First-principles data

bare W(110), F atom (bonded to W of the surface; one of 2 alike) of reacted SF6 (split into FS (on W) and 5 × F (on W)), coverage 0.88 per nm²
functional: PBEsol ΔSCF on r2SCAN+rVV10 geometries
remark: its lab check passed, but had no case like this; other products may be lower
EB(F 1s) (EF = 0, calibrated to one experimental line): 683.65 eV

missing Si atom near the interface of SiO2 with Si(001) (model 3), 3.3 Å into the Si from interface 2, at a site bonded to 4 Si
functional: hybrid DFT (HSE06)
remark: one site in one model; the defect moves or rebonds away from this site
total spin magnetisation in charge state +1: 1 Bohr magnetons
shortest Si-Si distance across the vacancy in charge state +1: 2.35 Å
maximum on-site spin moment from Hirshfeld partitioning, on Si, charge state +1: 0.50 Bohr magnetons

gas-phase reaction InCl3 + H2S → InCl2(SH) + HCl
functional: r2SCAN-D4//PBE0-D3(BJ)
remark: not checked against measurements
reaction enthalpy at 298 K: 15.5 kJ mol⁻¹

polar orthorhombic (Pca21) ZrO2 with B on 12.5% of the cation sites and compensating vacancies on 3.12% of the O sites, stress-free, one quasi-random Zr28B4O62 cell, uniform polarization reversal with oxygen crossing the cation planes, through Pbcm
functional: r2SCAN+rVV10
remark: the polar phase is strongly distorted
V‡ per cation site: 33.37 Å³
calculated band gap (at the transition state): 3.89 eV